Mg-In compound Mg<sub>9</sub>In<sub>4</sub> (I4/m, tetragonal), neutral In vacancy, 39-atom cell, Mg-rich by MACE-MPA-0 (machine-learned potential) → formation energy 0.67 eV
W3VS7Se (Pm), neutral V-on-W antisite (next to 4 S and 2 Se), 24-atom cell, from the pure elements by rVV10 → formation energy -0.16 eV
cesium copper selenide CsCuSe<sub>4</sub> (P2<sub>1</sub>2<sub>1</sub>2<sub>1</sub>, orthorhombic), neutral Se vacancy (next to 1 Cu and 1 Se), 48-atom cell, from the pure elements by WC (remark: doubtful: it includes the strain energy of another functional's geometry) → formation energy 1.04 eV
zirconium tantalum tungsten carbide Zr<sub>2</sub>TaWC<sub>4</sub> (P2/m, monoclinic), neutral C vacancy (next to 1 Ta, 2 W and 3 Zr), 32-atom cell, from the pure elements by HSE06 (remark: doubtful: it includes the strain energy of another functional's geometry) → formation energy 0.08 eV
CdHgSTe (Pm, monoclinic), neutral antisite Hg on the Cd sublattice (next to 2 S and 2 Te), 24-atom cell, from the pure elements by HSE06 (remark: doubtful: it includes the strain energy of another functional's geometry) → formation energy 0.85 eV
Hf-Zr-Cr compound HfZrCr<sub>4</sub> (F-43m, cubic), neutral antisite Zr on the Hf sublattice, 24-atom cell, from the pure elements by LDA (remark: doubtful: it includes the strain energy of another functional's geometry) → formation energy 0.18 eV
La3Rh9P2 (P-3m1), neutral Rh-on-P antisite, 28-atom cell, from the pure elements by HSE06 (remark: doubtful: it includes the strain energy of another functional's geometry) → formation energy 5.72 eV
Ba4Bi2O (P21/m), neutral H interstitial, 28-atom cell, from the pure elements by HSE06 (remark: doubtful: it includes the strain energy of another functional's geometry) → formation energy 0.69 eV
BeGeHgSe<sub>4</sub> (I-4, tetragonal), neutral antisite Ge on the Be sublattice, 35-atom cell, from the pure elements by PBEsol → formation energy 1.91 eV
Sc-Pt-Pd compound ScPt<sub>5</sub>Pd<sub>2</sub> (I4/mmm, tetragonal), neutral Sc vacancy, 32-atom cell, from the pure elements by SOGGA (remark: doubtful: it includes the strain energy of another functional's geometry) → formation energy 5.71 eV
CdZn2S2Te (P3m1), neutral Zn vacancy (next to 3 S and 1 Te), 24-atom cell, from the pure elements by HSE06 (remark: doubtful: it includes the strain energy of another functional's geometry) → formation energy 3.73 eV
In3GaN4 (P-4m2), neutral In vacancy (site 1 of 2), 32-atom cell, from the pure elements by r²SCAN → formation energy 6.11 eV
W3VS6Se2 (Imm2), neutral S-on-Se antisite, 24-atom cell, from the pure elements by TM (remark: doubtful: it includes the strain energy of another functional's geometry) → formation energy -0.47 eV
BBaNaO<sub>3</sub> (C2/m, monoclinic), neutral Na vacancy (site 2 of 2), 48-atom cell, from the pure elements by PBEsol → formation energy 3.74 eV
MoS<sub>2</sub>Se<sub>2</sub>Ta (P3m1, trigonal), neutral antisite Mo on the Se sublattice (site 1 of 4), 36-atom cell, from the pure elements by rVV10 → formation energy 4.34 eV
BaRhCu2 (R3m), neutral Ba vacancy, 32-atom cell, from the pure elements by r²SCAN → formation energy 2.97 eV
FeNb2S6, neutral Fe-on-Nb antisite in a sheet, 27-atom cell, from the pure elements by PBEsol → formation energy 3.20 eV
InGa2AlP4 (Pmm2), neutral P-on-In antisite, 32-atom cell, from the pure elements by vdW-DF3-opt2 → formation energy 2.05 eV
copper germanide Cu<sub>2</sub>Ge (P4/nmm, tetragonal), neutral antisite Cu on the Ge sublattice, 24-atom cell, Cu-rich by BEEF-vdW (remark: doubtful: it includes the strain energy of another functional's geometry) → formation energy 0.62 eV
Ir-Ga-Al compound Ir<sub>4</sub>Ga<sub>3</sub>Al (P4/mmm, tetragonal), neutral antisite Ir on the Ga sublattice (site 1 of 2), 32-atom cell, from the pure elements by PBEsol → formation energy 2.16 eV
molybdenum vanadium selenide MoVSe<sub>4</sub> (Pmma, orthorhombic), neutral Mo vacancy, 24-atom cell, from the pure elements by LDA (remark: doubtful: it includes the strain energy of another functional's geometry) → formation energy 3.72 eV
InGaAs2 (Pmc21), neutral As vacancy (site 2 of 2), 32-atom cell, from the pure elements by r²SCAN → formation energy 2.89 eV
magnesium mercury zinc sulfide Mg<sub>2</sub>HgZn<sub>5</sub>S<sub>8</sub> (P3m1, trigonal), neutral Zn vacancy (site 3 of 5), 64-atom cell, from the pure elements by r²SCAN → formation energy 4.62 eV
strontium copper zinc arsenide Sr<sub>3</sub>Cu<sub>2</sub>Zn<sub>2</sub>As<sub>4</sub> (P-3m1, trigonal), neutral As vacancy (4-fold site), 33-atom cell, from the pure elements by PBEsol → formation energy 2.77 eV
copper bismuth oxide Cu<sub>2</sub>Bi<sub>5</sub>O<sub>12</sub> (C2/m, monoclinic), neutral O vacancy (next to 2 Bi and 2 Cu), 38-atom cell, from the pure elements by MACE-MPA-0 (machine-learned potential) → formation energy 0.24 eV
LaNiRhSn2 (P4/nmm), neutral Rh vacancy, 30-atom cell, from the pure elements by r2SCAN+rVV10 (remark: doubtful: it includes the strain energy of another functional's geometry) → formation energy 1.50 eV
Ti5Ru4Cu (P4/m), neutral Ti vacancy (next to 8 Ru), 30-atom cell, from the pure elements by HSE06 (remark: doubtful: it includes the strain energy of another functional's geometry) → formation energy 3.98 eV
Al<sub>2</sub>MnPdPt<sub>2</sub>Ti<sub>2</sub> (P-4m2, tetragonal), neutral Pt vacancy (next to 4 Al, 4 Pd and 4 Ti), 32-atom cell, from the pure elements by GAM (remark: doubtful: it includes the strain energy of another functional's geometry) → formation energy 3.16 eV
Zr6Pb2O (P4/mnc), neutral O interstitial, 36-atom cell, from the pure elements by LDA (remark: doubtful: it includes the strain energy of another functional's geometry) → formation energy -3.99 eV
scandium indium nitride Sc<sub>5</sub>In<sub>3</sub>N<sub>8</sub> (Cmmm, orthorhombic), neutral N vacancy (next to 1 In and 5 Sc), 32-atom cell, from the pure elements by r²SCAN → formation energy 3.67 eV
Pd12Au3Bi (P4/mmm), neutral Au vacancy (site 1 of 2), 32-atom cell, from the pure elements by PET-OMAD-S (machine-learned potential) → formation energy 1.78 eV
Ti-Au-Sn compound TiAu<sub>2</sub>Sn (P4/mmm, tetragonal), neutral antisite Ti on the Au sublattice, 32-atom cell, from the pure elements by r2SCAN+D3(BJ)+SOC → formation energy -0.55 eV